Calculated properties

compound  case  functional  remark  result
polar o-phase (Pca21) ZrO2 (001) film with 6 layers of metal ions and vacuum on both sides  P along c, 1 F⁻ added to the P+ surface and 1 H⁺ to the P− surface per 27 Å²  one-shot HSE06 on r2SCAN+rVV10 orbitals and geometries  not checked against measurements; sensitive to the arrangement of H; the k-mesh can miss a band edge  IE (positive polar face) 7.00 eV; ionisation energy at the polarisation's negative face 7.22 eV; χ (P⁺ surface) 2.23 eV; electron affinity χ of the negatively poled surface 2.46 eV; calculated bandgap energy (counting any surface states) 4.8 eV
polar o-phase (Pca21) Hf0.5Zr0.5O2 (010) film with 6 layers of metal ions and vacuum on both sides  polar axis along c, alternating Hf and Zr planes, 1 NH3 adsorbed per 27 Å² surface cell on each side  HSE06 on r2SCAN+rVV10 geometries  not checked against measurements; sensitive to the arrangement of H; the k-mesh can miss a band edge  ionisation energy I (mean of top and bottom faces) 6.16 eV; E_vac − E_CBM averaged over both faces 0.79 eV; calculated bandgap energy (counting any surface states) 5.4 eV
isolated slab with 5 metal-atom layers built from bulk P21/c HfO2 in the (101) orientation  adsorbate-free  r2SCAN+rVV10  the same calculation in HSE06 missed its lab check; the k-mesh can miss a band edge  ionisation energy I from bulk E_v at the face with higher E_vac 7.41 eV; E_vac − E_VBM(bulk) on the side with the lower vacuum level 6.68 eV